Q: What does ωB97M-V/SMD//B3LYP-D4 with 12 explicit outer waters and a learned potential's vibrations give for the aqueous conversion of [Cu(C6H5O2)(H2O)3]⁺ (square pyramidal, doublet, ligand bound by 1 phenolic O and 1 phenolic OH, protonated at coordinated phenolic O) to [Cu(C6H5O2)(H2O)4]⁺ (square pyramidal, doublet, ligand bound by 1 phenolic O, protonated at phenolic O) (balanced by liquid water; ligand, in any protonation state: catecholate) (remark: not checked against measurements; unsure by about 10 kJ/mol; a structure keeps a stray imaginary mode)?
A: The standard ΔG at 25 °C is 25.0 kJ/mol.

Q: What does r²SCAN-D4/SMD//B3LYP-D4 with no outer waters give for the aqueous conversion of [Cu(C10H12N2O8)(H2O)]³⁻ (distorted trigonal bipyramidal, singlet, ligand bound by 2 amine N and 2 carboxyl O) to [Cu(C10H12N2O8)]³⁻ (trigonal bipyramidal, singlet, ligand bound by 2 amine N and 3 carboxyl O) (balanced by liquid water; ligand, in any protonation state: ethylenediaminetetraacetate) (remark: not checked against measurements)?
A: The standard ΔG at 25 °C is -2.6 kJ/mol.

Q: What does r²SCAN-D4/SMD//B3LYP-D4 with no outer waters give for the aqueous conversion of [Mg(C6H4O2)(H2O)4] (octahedral, singlet, ligand bound by 2 phenolic O) to [Mg(C6H5O2)(OH)(H2O)3] (octahedral, singlet, ligand bound by 1 phenolic O and 1 phenolic OH, protonated at coordinated phenolic O) (balanced by liquid water; ligand, in any protonation state: catecholate) (remark: not checked against measurements)?
A: The standard ΔG at 25 °C is 27.8 kJ/mol.

Q: What does ωB97M-V/SMD//B3LYP-D4 with no outer waters give for the aqueous conversion of [WO2Cl2(OH)(H2O)]⁻ (distorted octahedral, singlet) to [WO2Cl2(OH)]⁻ (square pyramidal, singlet) (balanced by liquid water) (remark: not checked against measurements)?
A: The standard ΔG at 25 °C is 7.9 kJ/mol.

Task: estimate the ωB97M-V/SMD//B3LYP-D4 with 12 explicit outer waters and a learned potential's vibrations result for the aqueous conversion of [Ag(C3H4N2)(H2O)2]⁺ (trigonal planar, singlet, ligand bound by 1 ring N, protonated at ring N) to [Ag(C3H4N2)(H2O)2]⁺ (T-shaped, singlet, ligand bound by 1 ring N, protonated at ring N) (ligand, in any protonation state: pyrazole) (remark: not checked against measurements; unsure by about 10 kJ/mol).
Answer: standard ΔG at 25 °C 17.0 kJ/mol

Q: What does LC-ωPBE-D3(BJ)/SMD//B3LYP-D4 with no outer waters give for the aqueous conversion of [CuBr(H2O)4]⁺ (square pyramidal, doublet) to [CuBr(H2O)3]⁺ (square planar, doublet) (any H2O consumed or released counted as liquid water) (remark: not checked against measurements)?
A: The standard ΔG at 25 °C is 11.6 kJ/mol.

Q: What does ωB97M-V/SMD//B3LYP-D4 with no outer waters give for the aqueous conversion of [Zn(C2H3O2)2(H2O)4] (octahedral, singlet, ligand bound by 2 carboxyl O) to [Zn(C2H3O2)2(H2O)2] (octahedral, singlet, ligand bound by 4 carboxyl O) (balanced by liquid water; ligand, in any protonation state: acetate) (remark: not checked against measurements)?
A: The standard ΔG at 25 °C is -11.4 kJ/mol.

Task: estimate the ωB97M-V/SMD//B3LYP-D4 with no outer waters result for the aqueous conversion of [Y(NH3)(OH)(H2O)6]²⁺ (dodecahedral, singlet) to [Y(NH3)(OH)(H2O)5]²⁺ (capped octahedral, singlet) (any H2O consumed or released counted as liquid water) (remark: not checked against measurements).
Answer: standard ΔG at 25 °C -0.2 kJ/mol